{"compound": "tetragonal In2SnSe", "space_group": "I-42d", "method": "HSE06+D3", "heat of formation [eV/atom]": -0.22}
{"compound": "hexagonal Sc2GeN", "space_group": "P6_3/mmc", "method": "DFT (r2SCAN)", "compression modulus [GPa]": 131}
{"compound": "LiMgPdSb", "space_group": "F-43m", "method": "DFT-PBEsol", "compression modulus [GPa]": 80}
{"compound": "triclinic Ca7GeMo8O32", "space_group": "P1", "method": "r2SCANh", "heat of formation [eV/atom]": -2.60}